First-principles data

| compound | space group | theory | atomic volume [Å³/atom] |
|---|---|---|---|
| Mo3 Sb2 V3 | R32 | r²SCAN+SOC | 16 |
| Br1 Ce1 O1 | P4/nmm | MACE-MPA-0 (machine-learned potential) | 21 |